DFT results

Zr2O3S (Pcca), temperature: 300
functional: Boltzmann equation in PET-MAD, on a structure that the potential relaxed and DFT didn't
orientationally averaged κph at T = 300 K from the BTE with MLIP force constants: 3.85 W m⁻¹ K⁻¹
BTE-calculated κ_latt in the direction of easiest heat flow at 300 K (ML interatomic potential): 5.02 W m⁻¹ K⁻¹
smallest principal value of the MLIP-based BTE lattice thermal conductivity tensor at 300 K: 1.96 W m⁻¹ K⁻¹
lattice thermal conductivity anisotropy ratio κ_max/κ_min at 300 K (BTE, machine-learned potential): 2.56
orientation-averaged phonon thermal conductivity at 300 K excluding phonon-isotope scattering (BTE with MLIP force constants): 3.87 W m⁻¹ K⁻¹
average fractional linewidth Γ/ω at T = 300 K from the phonon BTE with an ML potential: 3.96 %

LiInGe (F-43m), temperature: 300
functional: Boltzmann equation in PET-MAD, on a structure that the potential relaxed and DFT didn't
orientationally averaged κph at T = 300 K from the BTE with MLIP force constants: 8.50 W m⁻¹ K⁻¹
BTE-calculated κ_latt in the direction of easiest heat flow at 300 K (ML interatomic potential): 8.50 W m⁻¹ K⁻¹
smallest principal value of the MLIP-based BTE lattice thermal conductivity tensor at 300 K: 8.50 W m⁻¹ K⁻¹
lattice thermal conductivity anisotropy ratio κ_max/κ_min at 300 K (BTE, machine-learned potential): 1.00
orientation-averaged phonon thermal conductivity at 300 K excluding phonon-isotope scattering (BTE with MLIP force constants): 8.69 W m⁻¹ K⁻¹
average fractional linewidth Γ/ω at T = 300 K from the phonon BTE with an ML potential: 1.24 %